DFT results

compound  symmetry  system  method  remark  result
OH-terminated amorphous HfO2 (6.7 OH nm⁻²)  -  tetrakis(dimethylamido)hafnium adsorbed on a full inhibitor layer of aniline (bound by aniline + OH* → C6H6N* + H2O; 4.2 per nm²), 1.19 nm² cell, gas at 10 Pa  transition-state theory on HSE06-D3(BJ)//r2SCAN+rVV10  not checked against measurements; one patch of a glass that a learned potential made; with estimated vibrations  log10(equilibrium coverage) of the molecularly adsorbed species at 250 °C, as a fraction of sites and with reactions neglected -8.4
amorphous HfO2 between Ru(0001) electrodes  -  model's 30 O atoms bonded to four Hf in the amorphous HfO2 in a stack  PBEsol on r2SCAN geometries  atoms' shifts narrowly missed their lab check; one small model of the interface; the stack has a lower, rebuilt form; the shift's zero is unsure by a few tenths of an eV  average initial-state O 1s binding energy minus the mean value in the amorphous HfO2 layer 3–5.5 Å from the metal 0.19 eV; lower end of the range of initial-state O 1s XPS shifts relative to the mean line 3 to 5.5 Å away from the metal in amorphous HfO2 -0.53 eV; maximum initial-state contribution to the O 1s binding-energy shift, measured from the mean line 3 to 5.5 Å into the amorphous HfO2 from the metal 0.56 eV
the gas-phase dissociative ionization e⁻ + Ir(PH3) → Ir⁺ + PH3 + 2 e⁻  -  -  PBE0-D3(BJ)//ωB97X-D3(BJ)  not checked against measurements; a ground state's spin is unsure  thermochemical reaction threshold ΔE(0 K) 10.96 eV
(1 0 11)/[010] STGB in C11b MoSi2  -  -  PBEsol + Landauer transport  the same calculation in r2SCAN missed its lab check on pure metals' clean boundaries; sensitive to the cell, as the crystal has few channels  area-specific resistance 12.0 fΩ m²; mean electron reflection probability 64.0 %; conductance per area from the Landauer formula 0.05321 ×10¹⁵ S/m²
ZnGaInO4  P2/m  antisite In on the Ga sublattice (In_Ga), Ga and Zn ordered in rows, charge 0  r²SCAN  -  average net Bader charge of 4 zinc atoms at a distance of 3.4 Å from the defect centre 1.32 e; Bader partial charge q on one indium atom lying 3.7 Å from the defect center 1.94 e; average net Bader charge of 4 oxygen atoms at a distance of 4.0 Å from the defect centre -1.30 e; Bader partial charge q on one oxygen atom lying 4.1 Å from the defect center -1.30 e
CoSi2  Fm-3m  fluorite-type structure, under a constant hydrostatic pressure of 4 GPa, in tension along [100], other stresses relaxed, stress and strain counted from the hydrostatic state  r²SCAN  run without spin, though a magnetic state lies lower at the highest stress  lateral strain normal to both the tensile axis and [010] at 1% elongation -0.4 %; lateral strain normal to both the tensile axis and [010] at 2.5% elongation -0.9 %; lateral strain normal to both the tensile axis and [010] at 5% elongation -1.8 %; lateral strain normal to both the tensile axis and [010] at 7.5% elongation -2.7 %; lateral strain normal to both the tensile axis and [010] at 10% elongation -3.5 %; lateral strain normal to both the tensile axis and [010] at 12.5% elongation -4.2 %
AlN(0001) with 0.75 ML NH2 and 0.25 ML NH3 together capping every top Al atom  -  Cl atom (bonded to Al of the surface; accepting 4 H bonds from N) of reacted Si2Cl6 (split into Cl5H2NSi2 (with NH2 from the slab, with no bond to the surface) and Cl (on Al)), coverage 1.00 per nm²  HSE06 ΔSCF on r2SCAN+rVV10 geometries  not checked against measurements; the slab has an unscreened polarization field; other products may be lower  Cl 2p3/2 binding energy shift relative to Cl bonded to Si in gas-phase Si2Cl6 -3.55 eV
AlH2I* on Al/Rh-terminated RhAl(110)  -  -  r2SCAN+rVV10//rev-vdW-DF2  the same calculation in rev-vdW-DF2 missed its lab check on binding energies; a bond is so stretched that an adsorbate may be little more than its pieces; some starts fell apart, so it may be short-lived  G_ads (harmonic), 10 Pa, 200 °C -2.46 eV; G_ads (harmonic), 10 Pa, 300 °C -2.22 eV; G_ads (harmonic), 10 Pa, 400 °C -1.97 eV
V_O defect in a stack of a-HfO2 sandwiched between TiN(111) electrodes, with added O at an areal density of 5.2 nm⁻²  -  9.4 Å from the electrode's outer plane at interface 1, in the amorphous HfO2, at a site bonded to 4 Hf, 8.6×10¹³ per cm²  LAK  one site in one model  q at EF of the electrode 0.00 e
As_Se in free-standing monolayer 1T-ZrSe2  -  -  rev-vdW-DF2  depends on the cell's size; such values missed their lab check  double donor level (2+/+) above Ev -0.41 eV; double donor level (2+/+) below Ec 0.87 eV; ε(+2/+1) vs. vacuum -6.17 eV
Ne–Fe pair (neutral atoms, isolated)  -  lowest electronic state found, relative to the separate atoms  scalar-relativistic Hartree-Fock  not checked against measurements  interatomic potential energy U(r) at r = 2.8 Å 0.215 eV
substitutional S on the Sn site in a freestanding puckered SnS monolayer  -  -  r2SCAN+rVV10+SOC  one charge is never the lowest in HSE06 (negative U); such values missed their lab check  double donor level (2+/+) above Ev -0.08 eV; double donor level (2+/+) below Ec 1.87 eV; ε(+2/+1) vs. vacuum -5.04 eV
Si0.5Ge0.5(001) 2×1, Cl-covered, strained to Si, −2.0%  -  reaction GeH4(g) + Cl* → H* + GeH3Cl(g) (exchange with a surface group; the two bonds swap partners) at a surface Si atom, 2.36 nm² cell  rev-vdW-DF2//r2SCAN+rVV10  not checked against measurements; one random arrangement of the alloy  adsorption energy of the reactant before it reacts (negative values mean binding) -0.11 eV; reaction energy ΔE, separated reactants → separated products 0.24 eV; pre-desorption reaction energy, from separated reactants to adsorbed products 0.23 eV; energy required to desorb the gaseous product 0.01 eV
bare Ir(111)  -  C atom (bonded to H and 2 C, and to Ir of the surface) of intact adsorbed acetylacetone (enol), coverage 0.98 per nm²  r2SCAN on r2SCAN+rVV10 geometries  -  ground-state QTAIM charge of C -0.07 e; Bader charge on core-ionised C, counting the hole's positive charge -1.14 e; increase in the adsorbate's Bader electron population with the core hole (an overestimate of the charge transfer) 0.85
α-Ga2O3  R-3c  Sb-on-Ga substitution (Sb_Ga), charge +2, no free-carrier scattering, 1e20 defects/cm³, averaged over directions  HSE06 (partly with r2SCAN force constants) + T-matrix and Boltzmann transport  the same calculation in r2SCAN missed its lab check on dopants that give free carriers; the defect's scattering is probably a little low  relative decrease in lattice thermal conductivity κL at 300 K 6.2 %; thermal resistivity increment ΔW (300 K) 4.5 m K/kW
reaction CoH(CO)3(g) + e⁻ → Co(CO)3⁺(g) + H(g) + 2e⁻  -  -  r2SCAN-D4//ωB97X-D3(BJ)  not checked against measurements  thermochemical reaction threshold ΔE(0 K) 10.18 eV
0.25 ML O(hcp)/Ru(0001)-(2×2)  -  C atom (bonded to 2 H and 2 C; one of 2 alike) of intact adsorbed BuNH2, coverage 0.99 per nm²  PBEsol ΔSCF on r2SCAN+rVV10 geometries  its lab check passed, but had no case like this; the hole is probably overscreened in this small cell  carbon 1s electron binding energy below the Fermi level after calibration against a single experimental peak 284.82 eV
amorphous oxide of In and Ga in the atomic ratio 3:1  -  O atom (neighbours Ga at 1.92 Å (which has 4 O), In at 2.07 Å (5 O), In at 2.24 Å (6 O)), defect-free, quenched sample 3  HSE06 ΔSCF on r2SCAN geometries  not checked against measurements; a learned potential made the glass  O 1s chemical shift in binding energy, referenced to the average of all O sites in the defect-free film 0.42 eV
bare Ge(001)-2×1  -  gain peak (mostly the Si-H stretch of SiH3 bonded to Si) in the infrared difference spectrum (after less before, reacting groups only, field normal to the surface, 20 cm-1 line width) of the step Si2H6(g) → Si2H5* + H* (at neighbouring atoms of two dimers in one row (bare Ge and bare Ge)), 2.6 nm² cell  r2SCAN+rVV10  the product may have lower forms  harmonic wavenumber 2137 cm-1
Mg solutes at the symmetric Σ11 (113)[1-10] tilt boundary in fcc Cu  -  substituting for Cu, 1.18 solute atoms per nm²  r2SCAN + Landauer transport  this method missed its lab check on pure metals' clean boundaries; may not be converged  change in specific resistance relative to the clean grain boundary 0.0071 fΩ m²; area-specific resistance 0.0721 fΩ m²; mean electron reflection probability 7.56 %; conductance per area from the Landauer formula 1.048 ×10¹⁵ S/m²
Al  Fm-3m  Mg on Al's site next to a vacancy of Al, in the lowest form on its migration path  PBEsol  a rival form or path lies close; this method missed its lab check  algebraically smallest eigenvalue of Pij, the elastic dipole tensor (positive if the crystal expands) 0.1 eV; intermediate principal elastic dipole component (sign convention: positive = expansive) 0.1 eV; maximum eigenvalue of the elastic dipole tensor Pij (positive = expansive) 0.2 eV
gaseous Mo(CO)5(py)  -  py: pyridine  ωB97M-V//PBE0-D3(BJ)  -  ground-state spin multiplicity (2S+1) 1
freestanding HfO2 membrane with (001) faces and 6 cation layers, derived from the polar oIII polymorph (Pca2_1)  -  polar axis c, 1×2 cell, with 2 × (OH⁻ added on the positive face and H⁺ added on the negative face), doped with 1 Ce for Hf per 52 Å² cell, dopants in the outermost cation layer at the polarization's negative face  r2SCAN on r2SCAN+rVV10 geometries  not checked against measurements  solution energy (taking up fluorite CeO2 and giving off monoclinic HfO2) -0.511 eV per Ce
gas-phase reaction SiBrCl3 → SiBrCl2 + Cl  -  -  r2SCAN-D4//PBE0-D3(BJ)  not checked against measurements  enthalpy change for the reaction at 298 K 435.5 kJ/mol